Calculated properties

r2SCAN on HSE06 geometries run on wurtzite AlN (P6_3mc, no. 186), (Va_Al–Mg_Al) defect complex, charge -1, spin 3/2, about Cs symmetry, nucleus: N with 2 Al at 1.83 Å and 1 Mg at 2.02 Å, with the most spin finished: quadrupole coupling eQVzz/h of ¹⁴N = 5.51 MHz, net spin on the atom (in its Voronoi cell) = 0.790 electrons
r2SCAN on HSE06 geometries run on h-BN, (Be_B–Al_B) defect complex, at the measured lattice, charge 0, spin 1/2, about C1 symmetry, nucleus: N with 3 B at 1.43 to 1.47 Å, 2.4 Å from the atom with the most spin finished: quadrupole coupling eQVzz/h of ¹⁴N = 0.58 MHz, net spin on the atom (in its Voronoi cell) = 0.046 electrons
r2SCAN on HSE06 geometries run on beta-Si3N4 (P6_3/m, no. 176), (O_i–Mg_Si) defect complex, charge -1, spin 1/2, about Cs symmetry, nucleus: N with 2 Si at 1.64 to 1.65 Å and 1 Mg at 1.91 Å, 3.89 Å from the atom with the most spin finished: quadrupole coupling eQVzz/h of ¹⁴N = 1.57 MHz, net spin on the atom (in its Voronoi cell) = 0.016 electrons
r2SCAN on HSE06 geometries run on zinc-blende InP (F-43m, no. 216), (Va_In–N_P) defect complex, charge -2, spin 1/2, about Cs symmetry, nucleus: N with 3 In at 2.11 to 2.12 Å, part of the defect, 4.65 Å from the atom with the most spin finished: quadrupole coupling eQVzz/h of ¹⁴N = -3.45 MHz, net spin on the atom (in its Voronoi cell) = 0.009 electrons
r2SCAN on HSE06 geometries run on α-GaN, W_Ga, charge +1, spin 1, about C3v symmetry, nucleus: N with 4 Ga at 1.93 to 1.96 Å, 4.48 Å from the atom with the most spin, mean of 6 alike finished: quadrupole coupling eQVzz/h of ¹⁴N = 0.08 MHz, net spin on the atom (in its Voronoi cell) = 0.003 electrons
r2SCAN on HSE06 geometries run on Si2N2O (Cmc2_1, no. 36), (N_O–C_N) defect complex, charge -1, spin 1/2, about C1 symmetry, nucleus: N with 2 Si at 1.62 Å, part of the defect, 2.76 Å from the atom with the most spin finished: quadrupole coupling eQVzz/h of ¹⁴N = 0.84 MHz, net spin on the atom (in its Voronoi cell) = 0.106 electrons
r2SCAN on HSE06 geometries run on bixbyite In2O3 (Ia-3, no. 206), (N_O–Mg_In) defect complex, charge +1, spin 1/2, on the In site with 6 O at a mean 2.19 Å, about C1 symmetry, nucleus: N with 1 O at 1.37 Å, 2 In at 2.27 to 2.29 Å and 1 Mg at 2.34 Å, part of the defect and with the most spin finished: quadrupole coupling eQVzz/h of ¹⁴N = -5.66 MHz, net spin on the atom (in its Voronoi cell) = 0.670 electrons
HSE run on anatase TiO2, (N_O–Mg_Ti) defect complex, charge 0, spin 1/2, about Cs symmetry, nucleus: N with 1 O at 1.36 Å and 2 Ti at 1.95 to 2.02 Å, part of the defect and with the most spin (remark: the sign means little, as η is near 1) finished: quadrupole coupling eQVzz/h of ¹⁴N = -4.83 MHz, field-gradient asymmetry η = 0.96